First-principles data

According to r²SCAN+U, Mn5O32Re6Sr6 (R-3) (element: O) has a principal component of the electric field gradient at the oxygen nucleus of 6.71 10²¹ V/m², a field-gradient asymmetry (Vxx − Vyy)/Vzz at the O nucleus of 0.21, a magnitude of e²qQ/h for ¹⁷O of 4.15 MHz and a highest ¹⁷O NQR frequency of 1.23 MHz.